beryllium zinc selenide (BeZnSe2) in P3m1 | GW (G₀W₀@PBE) | computed min. direct gap: 3.539 eV